Computed values

Gd2Ni8PbGe (Immm) by PBEsol => net magnetic moment μ 1.19 Bohr magnetons per atom
TiW$_2$CrN$_4$ (P-6m2) by PBEsol (remark: doubtful) => net magnetic moment μ 0.10 Bohr magnetons per atom
AgNi$_2$VS$_4$ (P-42m), -1% equibiaxial strain in (001) by LDA (remark: doubtful: the smearing may have much effect on the result) => net magnetic moment μ 0.00 Bohr magnetons per atom
orthorhombic intermetallic WMoIr2Co4 (No. 38), (001) plane strained biaxially by +1% by MGGAC => net magnetic moment μ 0.51 Bohr magnetons per atom
NaLiMnS$_2$ (Cm) by LDA => net magnetic moment μ 0.00 Bohr magnetons per atom
CaLaMn$_4$As$_4$ (P4/mmm) by r2SCAN => net magnetic moment μ 1.57 Bohr magnetons per atom
La$_2$Rh$_4$FeAs$_3$ (P-4m2) by HSE03 => net magnetic moment μ 0.32 Bohr magnetons per atom
CrSnS2 (R-3m), spins 120° spiral by HISS => net magnetic moment μ 0.00 Bohr magnetons per atom
Mn$_2$O$_3$ (R-3), -2% equibiaxial strain in (0001) by HSE06 => net magnetic moment μ 1.60 Bohr magnetons per atom
FeIr$_3$Ga$_2$ (P4/mmm), +2% equibiaxial strain in (110) by HLE17 => net magnetic moment μ 0.69 Bohr magnetons per atom
Y4FeRuCo2 (Pm) by optB88-vdW => net magnetic moment μ 0.23 Bohr magnetons per atom
Fe$_2$Ni$_3$Cu (P4/mmm), +0.75% equibiaxial strain in (110) by r2SCAN => net magnetic moment μ 1.23 Bohr magnetons per atom
Sc$_3$Cu$_4$ (I4/mmm), biaxially strained by +1.6% in the (001) plane, cell otherwise fixed by GAM => net magnetic moment μ 0.07 Bohr magnetons per atom
CaV$_2$Se$_4$ (Pnma) by PBEsol => net magnetic moment μ 0.57 Bohr magnetons per atom
Ta$_4$FeCu$_3$ (Pmmm), at the lattice parameters of Hf$_4$FeCu$_3$ by PBEsol => net magnetic moment μ 0.13 Bohr magnetons per atom
BaCaRh$_2$O$_8$ (C2) by BLYP => net magnetic moment μ 0.15 Bohr magnetons per atom
LaMnNP (P4/nmm), (001)-layered antiferromagnetic order by PBEsol => net magnetic moment μ 0.00 Bohr magnetons per atom
ScVTa$_2$O$_8$ (P2), +1.5% equibiaxial strain in (001) by PBEsol => net magnetic moment μ 0.17 Bohr magnetons per atom
Ti$_2$Co$_3$Cu$_2$ (R3m) by r2SCAN => net magnetic moment μ 0.71 Bohr magnetons per atom
TiCo$_8$ (I4/mmm), uniaxially strained by -1.6% along [001] by PBEsol => net magnetic moment μ 1.15 Bohr magnetons per atom
Sr$_8$RuPtO$_{12}$ (R-3) by PBEsol => net magnetic moment μ 0.09 Bohr magnetons per atom
Cr2OSeBr2 (Pmmn), at 1 GPa by r2SCAN => net magnetic moment μ 1.00 Bohr magnetons per atom
W2CrMn (Fm-3m), on the lattice of Nb2CrMn by HSE06 => net magnetic moment μ 0.53 Bohr magnetons per atom
CrNi$_3$ (P6$_3$/mmc) by PBEsol (remark: not the ground state) => net magnetic moment μ 0.50 Bohr magnetons per atom
Pt$_7$Ni (Fm-3m), uniaxially strained by -3% along [111] by HSE06 => net magnetic moment μ 0.44 Bohr magnetons per atom
Co$_8$Mn$_3$AlGa$_4$ (Pm-3m) by PBEsol => net magnetic moment μ 0.77 Bohr magnetons per atom
Co5Pd2 (C2/m) by N12 => net magnetic moment μ 1.27 Bohr magnetons per atom
MnCr$_2$SiSe$_6$ (R3), +1% equibiaxial strain in (0001) by MS-PBEl => net magnetic moment μ 1.10 Bohr magnetons per atom
Nb$_3$VPt$_4$Si$_4$ (Pm) by MS0 => net magnetic moment μ 0.15 Bohr magnetons per atom
Zr$_2$CrWTa$_4$C$_8$ (P-1), +3% equibiaxial strain in (001) by r2SCAN => net magnetic moment μ 0.14 Bohr magnetons per atom
BaCeCo2O6 (P4/mmm), at 2 GPa by HSE06 (remark: doubtful) => net magnetic moment μ 0.00 Bohr magnetons per atom
Mn$_2$As$_2$O$_7$ (C2/m), (100)-layered antiferromagnetic order by r2SCAN => net magnetic moment μ 0.00 Bohr magnetons per atom